Compound & Symmetry & Method & Result \\
\hline
monoclinic MnAu6Zn5 & No. 10 & r²SCAN & nearest neighbours (Au–Zn) 2.69 Å; nearest neighbours (Mn–Au) 2.76 Å \\
CoO(SO4) & C2/c & r²SCAN+U & mean spins with what they induce (Co) 2.8 μB \\
BaZnCr2O8 & R-3 & r²SCAN & electrons per atom (filled shells, Ba 5p) 5.9; band centre from the valence band top (filled shells, Ba 5p) -10.36 eV; electrons per atom (filled shells, Zn 3d) 9.9; band centre from the valence band top (filled shells, Zn 3d) -3.91 eV; electrons per atom (filled shells, Cr 3d) 3.9; band centre from the valence band top (filled shells, Cr 3d) -3.63 eV \\
Sc2CuAg & P4/mmm & r²SCAN & states at the Fermi level per eV per atom of its element (Sc 3d) 0.83; states at the Fermi level per eV per atom of its element (Cu 3d) 0.12; states at the Fermi level per eV per atom of its element (Ag 4d) 0.054 \\